Compound  Symmetry  System  Functional  Remark  Result  observed
trigonal GST225  -  -  r2SCAN+D4  -  electron band mass 0.17 mₑ  -
trigonal Si₄CH₃Cl  No. 143  -  derived from a calculation of effective masses (r2SCAN on HSE06+D3's structure, without spin-orbit coupling)  -  r²SCAN mean in-plane hole mass 0.45 mₑ  -
antiperovskite Y₃TlC  -  -  DFT (r2SCAN)  -  ρ_calc 6.77 g/cc; density of states at the Fermi level 0.06 per eV per atom  -
trigonal zirconium(I) chloride (ZrCl)  No. 164  -  vdW-DF3-opt2  -  formation energy per atom -1.4 eV atom⁻¹  ZrCl (R-3m): formation enthalpy = -63 kcal/mol, or -1.37 eV/atom (single crystal, 298.15 K)
tetragonal Sr₂AlSbO₆  No. 139  share: 28  PBE0 with 28% exact exchange  -  band gap calculated using PBE0 with 28% Hartree–Fock exchange 4.85 eV  -
tetragonal SrPb₃Ti₄O₁₂  No. 107  -  hybrid DFT (HSE06)  -  ρ_calc 6.73 g/cc  -
LaHSe  P-6m2  -  DFT (r2SCAN)  -  total magnetic moment per atom 0.0 μ_B/atom  -
Zr3GeO7  R3m  -  DFT (r2SCAN)  without LO-TO splitting  maximum zone-center phonon frequency (no LO-TO splitting) 690 cm⁻¹  -